Simulation summary

formula; symmetry; system; theory; electronic density of states near the Fermi level (within about 0.4 eV) [states/eV per atom]
Al₆Ni₅Pt; Pmmm, #47; V(Ni)⁰ (site 1 of 3), 24-atom supercell; SOGGA11; 0.428
Bi₂PdY₆; P31m, #157; V(Y)⁰ (11-fold site), 27-atom supercell; DFT-PBEsol; 1.198
GaFeMnCr; F4̄3m, #216; Hᵢ⁰, 32-atom supercell; DFT (LDA); 0.994
Zn₄Pt₂Rh; I4/mmm, #139; V(Zn)⁰, 28-atom supercell; DFT-PBEsol; 0.296